Computed values

Q: What does r2SCAN+rVV10 give for the etch step (*Ge)GeCl3 → *GeCl + GeCl2(g) (GeCl2 leaving; once the site has reacted with 2 Cl2) on germanium (100)-(2×1) with a single chlorine on each dimer atom (1.28 nm² slab cell) (remark: includes the strain of a crowded layer)?
A: The r(Ge–Cl) for the newly formed bond, product is 2.21 Å.